| Crystal | Space group | System | Theory | Work function [eV] |
|---|---|---|---|---|
| Rh3IrGe4 | Pm | (10-1) surface, ending in Ge over Ge and 2 Rh | r2SCAN meta-GGA | 4.84 |
| Y₃SiS₂(103) surface | Immm | Y₃SiS₂-terminated, with Y₃SiS₂ beneath | r2SCAN meta-GGA | 2.98 |